Simulation summary

formula & space group & system & method & remark & magnetic moment [μ_B/atom] & observed \\
\hline
V₂GeO₆ & C2/m & spins ferromagnetic & hybrid DFT (HSE06) & - & 0.2 & - \\
TaMnRh₆ & P4/mmm & - & DFT (PBEsol) & - & 0.4 & - \\
YMn3Ga9 & C2/m & - & hybrid DFT (HSE06) & - & 0.7 & - \\
Li2MnSiSe4 & I-42m & +0.75% biaxial strain in the (001) plane & hybrid DFT (HSE06) & - & 0.6 & - \\
GaMnIr₂ & P4/mmm & - & WC & - & 1.0 & - \\
Mn₃Fe₂Ni & P3m1 & - & AM05 & - & 2.5 & - \\
FeSn & P6/mmm & on the lattice of FeGe & DFT-LDA & - & 0.5 & - \\
hexagonal FeGe & - & +3% uniaxial strain along [0001] & DFT-LDA & - & 0.7 & unstrained FeGe (B20, P213): saturation moment per atom 0.5 μB (bulk, field-saturated helimagnet) \\
Ba₃Ta₂CrO₉ & P3̄m1 & +1% uniaxial strain along [0001] & r2SCAN-L & - & 0.1 & - \\
Fe₂In₃ & P3̄m1 & - & WC & - & 0.9 & - \\
CoPtAgAl3 & I4/mmm & - & PBEsol+SOC & - & 0.1 & - \\
CrNbN₂ & Cm & - & DFT (r2SCAN) & - & 0.0 & - \\
CsNaMnH6 & F-43m & - & hybrid DFT (HSE06) & - & 0.3 & - \\
Y₂Co₆Al₃B & P6̄m2 & -3% uniaxial strain along [0001] & optB88-vdW & doubtful & 0.0 & - \\
CoMn & P3m1 & -1.2% biaxial strain in the (10-10) plane & DFT (PBEsol) & - & 0.5 & - \\
Fe5Pd & P-3m1 & - & DFT (PBEsol) & - & 2.2 & - \\